compound; symmetry; system; method; remark; specific surface energy [J/m^2]; measured
ordered Sc0.5In0.5N; P4/mmm, no. 123; (110) facet, slab thickness = 11.4 Å; GGA-PBEsol; -; 1.04; -
t-zirconia; -; (100) facet, slab thickness = 5.4 Å; MACE-MPA-0+D3(BJ) (machine-learned potential); -; 1.85; ZrO2 (tetragonal, P42/nmc): mean surface energy 0.9 J/m² (nanostructure, surface enthalpy, nanocrystalline samples, area from XRD crystallite size, oxide melt solution calorimetry)
O1 Se1 Zr1; P4/nmm, no. 129; (100) facet, slab thickness = 7.3 Å; r²SCAN; -; 1.01; -
Ag2 Ni1 Sn1; P4/nmm, no. 129; (100) facet, slab thickness = 4.2 Å; GGA-PBE; doubtful: it includes the strain energy of another functional's geometry; 0.79; -
rock-salt yttrium antimonide; -; (001) facet, slab thickness = 12.2 Å; SevenNet-0 (machine-learned potential); -; 0.53; -
Ga2 Hf1; I41/amd, no. 141; (001) facet, slab thickness = 6.3 Å; GGA-PBEsol; -; 1.51; -
Fe1 S2 Se2 Ti2; C2/m, no. 12; (001) facet, slab thickness = 15.7 Å; MACE-MPA-0 (machine-learned potential); -; 1.00; -
Ni1 Pd1; R-3m, no. 166; (10-10) facet, slab thickness = 4.6 Å; GGA-PBEsol; -; 2.04; -